At the CCSD(T)//ωB97X-D3(BJ) level, the gas-phase dissociative ionization e⁻ + Ga(allyl)Me2 → Ga(allyl)Me + CH3⁺ + 2 e⁻ (remark: not checked against measurements) shows a thermochemical threshold energy at 0 K of 13.03 eV.